First-principles data

Compound & Space group & System & Theory & Remark & Result & lab value \\
\hline
VNiSi & F-43m & - & DFT (LDA) & doubtful & density of states within about 0.4 eV of the Fermi energy 0.999 states/eV per atom; spin polarization near the Fermi level 65.56 % & - \\
HfSiC$_{2}$(11-20) slab & #186 & 6.6 Å film & DFT-PBEsol & - & ionization potential (IP) 3.7 eV & - \\
rhombohedral perovskite CsGeBr$_{3}$ & - & - & DFT-PBEsol & - & computed width of the largest electronic gap close to E$_{F}$ 0.510 eV; computed occupied-unoccupied gap 0.510 eV & - \\
magnesium tin nitride MgSnN$_{2}$ & #156 & (11-20) slab, 8.6 Å film & vdW-DF2 & - & E$_{vac}$ − E$_{CBM}$ 5.0 eV & - \\
hafnium rhodium silicide HfRhSi & #189 & - & DFT (LDA) & doubtful: it includes the strain energy of another functional's geometry & formation energy per atom -1.1 eV/atom & - \\
vanadium niobium oxide VNbO$_{4}$ & #119 & (100) slab, 5.8 Å film & DFT-PBEsol & - & surface energy γ 0.8 J/m2 & - \\
Nb$_{2}$CAs MAX phase & #194 & neutral niobium vacancy, 32-atom cell & rVV10 & - & density of states within about 0.4 eV of the Fermi energy 0.301 states/eV per atom & - \\
rutile (TiO$_{2}$) & - & tantalum-for-titanium substitution, under -1% of biaxial strain in the (001) plane, 25% Ta & DFT-PBE & - & net magnetic moment of the simulation cell (spin only) 0.914 μB; highest spin magnetic moment among all atomic sites 0.270 μB & - \\
ordered SnS$_{0.5}$Se$_{1.5}$ & #2 & - & HSE06@PBE & - & computed width of the largest electronic gap close to E$_{F}$ 1.142 eV; computed occupied-unoccupied gap 1.142 eV & - \\
FeCuOSe(11-20) slab & #156 & 7.0 Å film & PET-OMat-S (machine-learned potential) & not the ground state & surface energy γ 0.4 J/m2 & - \\
tetradymite-type Bi$_{2}$Se$_{2}$Te & - & ultrathin sheet, 1 layer & PBE+D3(BJ) & - & E$_{vac}$ − E$_{CBM}$ 4.7 eV & - \\
Ga$_{2}$Cu$_{2}$S$_{3}$Se & #5 & neutral copper vacancy, 32-atom cell & DFT-PBEsol & - & average outward displacement of the defect's nearest neighbors -0.097 Å; maximum host-atom displacement 0.172 Å & - \\
YNbO4 & Imm2 & (010) surface, 9.9 Å film & DFT-r2SCAN & - & ionization potential (IP) 7.0 eV & - \\
ordered PtS$_{0.4}$Se$_{1.6}$ & #164 & - & PBE+D3(BJ) & - & cell length a 3.731 Å; lattice parameter c 23.91 Å & - \\
hafnium titanium vanadium oxide HfTi$_{2}$VO$_{8}$ & #10 & neutral interstitial lithium, 24-atom cell, from the pure elements & DFT-PBEsol & - & formation energy -2.1 eV & - \\
Fe(111) slab & #229 & 12.7 Å film & WC & - & workfunction 4.3 eV & work function = 4.3 eV (single crystal, (111) face) \\